Calculated properties

Within HSE06, vanadium substituting for Sn in magnesium mercury tin phosphide (MgHgSn<sub>2</sub>P<sub>4</sub>) (space group I-4) (2d site at (0, 0.5, 0.75)) is found to have an acceptor ionization energy (−/0) of 0.50 eV and a (−/0) acceptor level below the conduction band of 0.84 eV.
Within r2SCAN with HSE06 band edges, antisite Ca on the Zn sublattice (Ca<sub>Zn</sub>) in calcium zinc nitride (Ca<sub>2</sub>ZnN<sub>2</sub>) (space group I4/mmm) is found to have a luminescence band width at 300 K for capture of an electron by the defect with charge +1 of 0.32 eV.
Within r2SCAN, the (010) surface of magnesium aluminum oxide (Mg<sub>5</sub>Al<sub>7</sub>O<sub>16</sub>) (space group P2/m) (Mg<sub>2</sub>Al<sub>2</sub>O<sub>4</sub> termination above 2 O and, on the other side, 2 O termination above 2 Al) is found to have an average surface energy of the two slab faces of 1.90 J/m^2 and a mean surface stress (f<sub>xx</sub> + f<sub>yy</sub>)/2 (tension positive) of -1.0 N/m.
The (011) surface of Sr2InIrO6 (space group P21/c) (ending in O over Sr, from the bulk band edges) was studied in HSE06, where its valence band maximum below the vacuum level equals 5.39 eV.
Within r2SCAN+rVV10, Sb<sub>3</sub>TeI<sub>4</sub>Cl<sub>3</sub> (space group P3m1) is found to have an atomic volume of 36.9 Å³/atom.
Within r2SCAN, a single copper impurity atom in intermetallic TbRhZn (space group Pnma) (remark: it replaces Rh) is found to have a solution enthalpy at the solid solubility limit of 0.00 eV and a change in volume on solute incorporation of 0.1 Å³ per solute atom.
A random alloy of CuIn0.9Al0.1Te2 (space group I-42d) was studied in r2SCAN+rVV10, where its formation energy equals -0.34 eV per atom.
Within r2SCAN, the (110) surface of LaCoC2 (space group Cc) (ending in half a plane of La over Co and, on the other side, ending in half a plane of La over La and C) is found to have an average surface energy of the two slab faces of 1.74 J/m^2 and a mean surface stress (f<sub>xx</sub> + f<sub>yy</sub>)/2 (tension positive) of 1.2 N/m.
Within r2SCAN, the intermetallic V<sub>3</sub>Al(110) surface (space group Pm-3n) (2 V termination above V) is found to have an electron work function of 3.79 eV.
The (11-20) surface of manganese indium tin oxide (MnIn<sub>2</sub>SnO<sub>6</sub>) (space group R3) (O termination above 2 O, from the bulk band edges) was studied in r2SCAN+U, where its EA equals 5.16 eV.
Within r2SCAN, a neutral Se vacancy (V<sub>Se</sub>) in Bi<sub>2</sub>Cu<sub>2</sub>O<sub>2</sub>SeS (space group P4mm) (selenium-rich environment) is found to have a defect formation enthalpy ΔH<sub>f</sub> of 2.55 eV.
Within r2SCAN, the (0001) surface of strontium platinum oxide (Sr<sub>2</sub>Pt<sub>3</sub>O<sub>8</sub>) (space group R-3m) (Sr termination above 3 O, from the bulk band edges) is found to have a valence band maximum below the vacuum level of 2.08 eV.
Within r2SCAN+rVV10, nickel manganese sulfide (Ni<sub>2</sub>MnS<sub>6</sub>) (space group C2/m) is found to have a layer thickness between outermost atomic planes of 2.64 Å, a monolayer strain on release from the crystal of -0.2 %, a d<sub>interlayer</sub> (bulk) of 5.57 Å and a min. interlayer contact length of 3.55 Å.
Within r2SCAN, Co<sub>i</sub> diffusion in garnet Y<sub>3</sub>Al<sub>5</sub>O<sub>12</sub> (space group Ia-3d) (3+ charge state, unpaired electrons: 4) is found to have a 3D migration barrier of 0.99 eV.
Within r2SCAN+rVV10, GaNH2 (space group P3m1) is found to have a calculated E<sub>g</sub> (1L) of 3.54 eV.
Within r2SCAN, the intermetallic La<sub>5</sub>Ru<sub>3</sub>Al<sub>2</sub>(100) surface (space group I2<sub>1</sub>3) (a half layer of La<sub>2</sub>Ru<sub>2</sub> termination above La) is found to have a Δz of surface La (positive away from the slab center) of -0.27 Å and a Δz of surface Ru (positive away from the slab center) of -0.59 Å.